crystal  space group  case  theory  remark  highest zone-center phonon [cm⁻¹]
FrRb2TaO4  I-42m, #121  with the lattice vectors of FrK2TaO4  HSE06  without LO-TO splitting  865
Fr4Na4Te3Se  I4mm, #107  under uniaxial strain of +2% in the [110] direction  PET-MAD-S 1.6 (machine-learned potential)  without LO-TO splitting  184
NaLi2P  R3m, #160  -  SG4  without LO-TO splitting  478
Ti4NbMo3C4  R3m, #160  -  PBEsol  without LO-TO splitting  703
CaBiO3  R3, #146  at 15 GPa  PBEsol  without LO-TO splitting  660
YCuOSe  P4/nmm, #129  -  LDA  without LO-TO splitting  542
In5N2PAs2  R3m, #160  +2.4% (0001) biaxial strain, out-of-plane dimension fixed  PBEsol  without LO-TO splitting  494
AgCu8  I4/mmm, #139  -  r2SCAN  without LO-TO splitting  230
Mo2CrMn3  R-3m, #166  under biaxial strain of -0.5% in the (0001) plane  MACE-MPA-0 (machine-learned potential)  without LO-TO splitting  257
TaRh3  P6_3/mmc, #194  -  PBEsol  without LO-TO splitting  254
CsLi2Sb  R-3m, #166  -  MACE-MPA-0+D3(BJ) (machine-learned potential)  without LO-TO splitting  405
ordered GeS0.5Te0.5  Cm, #8  under biaxial strain of +1% in the (100) plane  PBEsol  without LO-TO splitting  205
Ba4N2HI  R-3m, #166  -  PBEsol  without LO-TO splitting  705
ordered Mg0.2Zn0.8S  R3m, #160  with the lattice vectors of MgCd4S5  PBEsol  without LO-TO splitting  307
InAu2Sb  R-3m  +2.4% uniaxial strain along [1-100], other dimensions held  HSE06  without LO-TO splitting  111
KLu2FeSe6  R-3  -  r2SCAN  without LO-TO splitting  197
CsRbGeCl4  I4mm  -  HSE06  without LO-TO splitting  210
BaSiTe3  P-1, #2  -  PBEsol  without LO-TO splitting  375
osmium tetraphosphide  C222_1, #20  -  HSE06  without LO-TO splitting  558
YNi3Cu2  P6/mmm  -  HSE12s+SOC  without LO-TO splitting  295
K4NiP2S8  P-1  -  r2SCAN  without LO-TO splitting  593
InGa3AsSb3  Cm  at 3 GPa  PBEsol  without LO-TO splitting  190
TiIrNiZn  I-4m2, #119  -  PBEsol  without LO-TO splitting  282
Sr2PtO4  Cmmm, #65  -  SevenNet-l3i5 (machine-learned potential)  without LO-TO splitting  462